First-principles data

Sc4Rh2Ga (R-3m), Zn substituting for Ga, 1 in 4
functional: DFT-PBEsol
substitution energy: 0.60 eV

monoclinic C4Nb3Ta2 (C2/m)
functional: GAM
density of states within about 0.4 eV of the Fermi level: 0.333 states/eV per atom

rhombohedral C3PZr4 (R-3m), (11-20) slab, 8.4 Å thick
functional: MACE-MPA-0 (machine-learned potential)
surface energy: 2.50 J/m2

hexagonal BeNaSb (P6_3/mmc), Ge(Sb) defect, site fraction 1/8
functional: HSEsol
calculated widest gap near the Fermi level: 1.192 eV
calculated gap between filled and empty levels: 0.000 eV

orthorhombic NiP3Si2 (Imm2), (100) slab, 7.0 Å thick
functional: MACE-MPA-0 (machine-learned potential)
surface energy: 0.82 J/m2

triclinic C3N6Y2 (P-1), Pd(Y) defect, site fraction 1/6
functional: vdW-DF2
net spin moment of the cell: 1 μB
largest spin moment on one atom: 0.477 μB

Ge4SSe3 (P21/m)
functional: rVV10
mean spacing of the layers: 5.588 Å

cubic Ga3RuSc (Pm-3m), Cd(Ga) defect (14-fold site), site fraction 1/18
functional: DFT-r2SCAN
substitution energy: 0.24 eV

PdGeS3 (Cmc21), sheet, 1 layer
functional: HLE16
ionization potential: 7.33 eV

tetragonal In2Ir3V (P4/mmm)
functional: DFT-r2SCAN
lattice constant a: 2.937 Å
lattice constant c: 11.02 Å
density: 14.98 g/cm³
mean distance to the nearest neighbour: 2.710 Å
shortest distance between two atoms: 2.608 Å

AuAgF6 (P312), S substituting for F, 1 in 18
functional: DFT-PBEsol
net spin moment of the cell: 1 μB
largest spin moment on one atom: 0.612 μB

hexagonal AsRhSc (P-62m), (10-10) slab, 5.7 Å thick
functional: DFT-r2SCAN
work function: 3.64 eV

trigonal Cl6InSb (P312), neutral Sb(i) defect, 24-atom supercell, elemental reference states
functional: r²SCAN+D3(BJ)
formation energy: 1.95 eV

Zr2NbPt9 (P4/mmm), neutral C interstitial, 24-atom cell
functional: HSE03
remark: doubtful: the average over energy may be far from the value at the Fermi level itself, and can even change the other way
density of states within about 0.4 eV of the Fermi level: 0.329 states/eV per atom

tetragonal B2IrLa2N2Rh (P-4m2)
functional: optB88-vdW
density of states within about 0.2 eV of the Fermi level: 0.207 states/eV per atom

orthorhombic PdScSi (Pnma), (001) slab, 14.9 Å thick
functional: DFT-HSE06
remark: doubtful: it includes the strain energy of another functional's geometry
surface energy: 1.95 J/m2

rhombohedral Hf2N7Ti5 (R-3m), Pb(Ti) defect (site 3 of 3), x_Pb = 20%
functional: DFT (LDA)
density of states within about 0.4 eV of the Fermi level: 0.300 states/eV per atom

tetragonal Ga4InIr5 (P4/mmm)
functional: SevenNet-0 (machine-learned potential)
remark: without LO-TO splitting
highest zone-center phonon: 221 cm-1

Fe2NiP (I-4), (110) surface, 12.5 Å film
functional: DFT-r2SCAN
density of states within about 0.2 eV of the Fermi level: 0.596 states/eV per atom
spin polarisation near the Fermi level: -49.90 %
largest spin moment on one atom: 2.985 μB

trigonal Bi2O6U (P-3m1), (11-20) slab, 7.8 Å thick
functional: DFT-HSE06
electron affinity: 3.10 eV

Ta2Nb2CrN5 (I4mm), (110) surface, 6.5 Å film
functional: r²SCAN+rVV10
remark: not the ground state; doubtful
density of states within about 0.2 eV of the Fermi level: 0.373 states/eV per atom

cubic CNi6Zn2 (Fm-3m), (111) slab, 4.2 Å thick
functional: PBEsol+DMFT
largest lasting moment of a d shell in the paramagnet: 0.105 μB
largest instantaneous moment of a d shell: 1.000 μB

hexagonal Al2Fe3Ge (P6_3/mmc), (10-10) slab, 4.2 Å thick
functional: DFT-HSE06
work function: 4.22 eV

orthorhombic Nb14PtW (Cmmm), neutral C(i) defect, 32-atom simulation cell
functional: optB88-vdW
density of states within about 0.4 eV of the Fermi level: 0.920 states/eV per atom

SrTeSe (Cc)
functional: DFT-r2SCAN
density: 4.889 g/cm³
mean distance to the nearest neighbour: 2.851 Å
mean distance from Se to its nearest neighbour: 2.639 Å
mean distance from Te to its nearest neighbour: 2.639 Å

rhombohedral In2STe (R3m), 2D form, thickness 1 layer
functional: r²SCAN+D3(BJ)
remark: doubtful
ionization potential: 5.89 eV

orthorhombic Al3Y2Zn (Fmmm), neutral Vac(Y) defect (next to 8 Al, 2 Y and 4 Zn), 36-atom supercell, elemental reference states
functional: DFT-HSE06
remark: doubtful: it includes the strain energy of another functional's geometry
formation energy: 3.28 eV

monoclinic BaCu6SeTe6 (P2)
functional: DFT-r2SCAN
lattice constant a: 6.943 Å
lattice constant b: 6.971 Å
lattice constant c: 7.046 Å
β of the conventional cell: 91.25 °

CsBr2 (C2/m)
functional: r²SCAN+D3(BJ)-ATM+SOC
formation energy: -1.57 eV/atom

La2RhAs2 (P63/mmc), (11-20) surface, 4.2 Å film
functional: DFT-r2SCAN
work function: 3.60 eV

cubic K2PRb (Fm-3m), (110) slab, 11.2 Å thick
functional: DFT-HSE06
electron affinity: 1.84 eV

monoclinic AlGa2In3Sb6 (P2), Mg(Ga) defect, site fraction 1/4
functional: DFT-HSE06
calculated widest gap near the Fermi level: 0.579 eV
calculated gap between filled and empty levels: 0.000 eV